First-principles data

When TiMo2Si6 (space group No. 21) is calculated with PET-OMAD-S (machine-learned potential), the mean atomic volume is 13.4 Å³/atom.

When ordered In0.5Al0.5N (space group No. 156) is calculated with PBE, the calculated minimum direct band gap is 0.615 eV. In experiments on In0.5Al0.5N (alloy, wurtzite, P63mc), the optical gap is 2.56 eV (film, sputtered on sapphire, degenerate n-type 10^20-10^21 cm-3, Burstein-Moss shifted).

We ran MACE-MPA-0 (machine-learned potential) on La2PdAuSi4 (space group No. 38) and found that its min. optical phonon freq. at Γ (imag. as negative) is 27.81 cm-1.

When BiCl (space group C2/m) is calculated with LDA, the calculated minimum direct band gap is 0.226 eV.

We ran PBE+U on K2Ti7V2O19 (space group No. 12) and found that its maximum site-projected spin moment is 1.040 Bohr magnetons.

We ran PET-OMat-S (machine-learned potential) on CoPtCu (space group No. 156) (+4.5% biaxial strain in the (0001) plane) and found that its mean atomic volume is 13.8 Å³/atom.

When TiMoCo6 (space group No. 187) (-1.2% biaxial strain in the (0001) plane) is calculated with r2SCAN, the lattice parameter a is 4.975 Å, the c is 4.084 Å, the mass per unit volume is 9.437 g cm⁻³, the mean nearest-neighbour distance is 2.416 Å, the shortest Mo–neighbor distance in the first coordination shell is 2.488 Å and the maximum first-shell bond length around molybdenum is 2.524 Å.

When WMo2ReS8 (space group P3m1) is calculated with PBE+D3(BJ), the DOS within ~0.4 eV of E_F is 0.257 states/eV per atom, the spin polarization near the Fermi level is 7.21 % and the maximum site-projected spin moment is 0.164 Bohr magnetons.

We ran PBEsol on pyrochlore Y2Mn2O7 (-0.75% uniaxial strain along [001]) and found that its maximum site-projected spin moment is 2.478 Bohr magnetons, its E(ε) − E(0) is 0.554 meV per atom and its applied uniaxial stress (σ > 0 for tension) is -2.140 GPa.

When SnWO5 (space group No. 31) (-1.5% biaxial strain in the (010) plane) is calculated with PBEsol, the mean atomic volume is 13.7 Å³/atom.

When Ta3Co3Ge2Si (space group No. 174) is calculated with SevenNet-0 (machine-learned potential), the stiffness matrix element C44 is 60.13 GPa, the Hill-averaged Poisson ratio is 0.394, the isotropic aggregate V_P is 4.511 km s⁻¹, the polycrystalline transverse sound velocity is 1.885 km s⁻¹ and the Debye temperature from elastic constants is 263.5 K.

We ran rev-vdW-DF2 on MnI2 (space group No. 12) (-0.8% uniaxial strain along [010]) and found that its hole conductivity effective mass (directional harmonic mean) is 0.642 m_e, its maximum site-projected spin moment is 4.292 Bohr magnetons, its E(ε) − E(0) is 0.308 meV per atom and its applied uniaxial stress (σ > 0 for tension) is -0.364 GPa. In experiments on unstrained MnI2 (trigonal, P-3m1), the ordered moment is 4.6 μB (for Mn, 1.3 K).

We ran PET-OMat-S (machine-learned potential) on ordered InP0.8Sb0.2 (space group No. 160) (-3% biaxial strain in the (0001) plane) and found that its mean atomic volume is 27.1 Å³/atom.

When Nb2CN (space group Pm) (-2% biaxial strain in the (100) plane) is calculated with r2SCAN, the mean atomic volume is 10.8 Å³/atom.

We ran PBEsol on VCoNiSi3 (space group No. 160) and found that its calculated energy gap is 0.00 eV.

When SiC (space group No. 166) is calculated with MEAM (force field), the VRH shear modulus G is 178.2 GPa, the Hill-averaged Young's modulus is 378.2 GPa, the stiffness matrix element C11 is 391.3 GPa, the stiffness matrix element C12 is 44.81 GPa, the stiffness matrix element C13 is -20.06 GPa and the stiffness matrix element C33 is 502.5 GPa. Experimentally, SiC (phase not stated) has a shear modulus of 186 GPa and a Young's modulus of 450 GPa (bulk form).

We ran PW91 on PdSi (space group P213) (on the lattice of CoSi) and found that its DOS within ~0.2 eV of E_F is 0.295 states/eV per atom.

When Ta2NbN3 (space group No. 174) (-1% biaxial strain in the (10-10) plane) is calculated with PBEsol, the mean atomic volume is 11.1 Å³/atom.

We ran HSE06@PBE on wurtzite SnC and found that its calculated minimum direct band gap is 1.730 eV.

We ran PBE on Ga4As (space group No. 215) (remark: doubtful: it includes the strain energy of another functional's geometry) and found that its ΔH_f is 0.14 eV per atom.

We ran PBEsol on LaIr3Si2 (space group P6/mmm) (at 7.5 GPa) and found that its DOS within ~0.2 eV of E_F is 0.245 states/eV per atom.

We ran AM05 on zinc-blende GaP (space group F-43m) and found that its bulk modulus K is 83 GPa. In the lab, it shows a bulk modulus of 89.3 GPa.

We ran PBEsol on ordered Ta0.5Nb0.5C (space group No. 174) (+2.4% biaxial strain in the (0001) plane) and found that its lattice parameter a is 5.372 Å, its c is 5.888 Å, its mass per unit volume is 10.09 g cm⁻³, its mean nearest-neighbour distance is 2.162 Å, its shortest C–neighbor distance in the first coordination shell is 2.140 Å and its maximum first-shell bond length around carbon is 2.220 Å.

We ran PBEsol on Co3IrSi4 (space group No. 146) and found that its mass per unit volume is 8.784 g cm⁻³, its mean nearest-neighbour distance is 2.333 Å, its lattice parameter a is 6.353 Å, its c is 7.810 Å and its mean bond length between the Ir site and its 13 nearest neighbours is 2.601 Å.

We ran r2SCAN on SnSi5C4Ge2 (space group No. 156) and found that its ΔH_f is 0.31 eV per atom.

We ran WC on B2 CoAl (-1% biaxial strain in the (001) plane) and found that its calculated energy gap is 0.00 eV. Experimentally, unstrained CoAl (Pm-3m) has a band gap of 0 eV (metallic, no gap).

When Sn4Si3C (space group No. 6) is calculated with PET-OMAD-S (machine-learned potential), the min. optical phonon freq. at Γ (imag. as negative) is 45.38 cm-1.

When NbWSe4 (space group No. 187) (-1.2% biaxial strain in the (0001) plane) is calculated with GFN1-xTB (tight binding), the DOS within ~0.2 eV of E_F is 0.777 states/eV per atom, the E(ε) − E(0) is 2.421 meV per atom and the ⟨σ_∥⟩ (tension positive) is -1.869 GPa.

When GaSc5N6 (space group No. 187) is calculated with PET-MAD-S 1.6 (machine-learned potential), the mean atomic volume is 13.0 Å³/atom.

When BeBr2 (space group No. 72) (-3.6% uniaxial strain along [001], other dimensions held) is calculated with PET-OMat-S+D3(BJ) (machine-learned potential), the E(ε) − E(0) is 5.215 meV per atom and the applied uniaxial stress (σ > 0 for tension) is -1.797 GPa.

We ran PET-MAD-S 1.6 (machine-learned potential) on PbSi5C6 (space group P3m1) and found that its VRH shear modulus G is 136.9 GPa, its Hill-averaged Young's modulus is 329.0 GPa, its stiffness matrix element C11 is 393.6 GPa, its stiffness matrix element C12 is 98.37 GPa, its stiffness matrix element C13 is 62.42 GPa and its stiffness matrix element C33 is 419.7 GPa.

When SiGe (space group P63/mmc) (+2.4% uniaxial strain along [11-20]) is calculated with Tersoff (force field), the E(ε) − E(0) is 5.473 meV per atom and the applied uniaxial stress (σ > 0 for tension) is 3.450 GPa.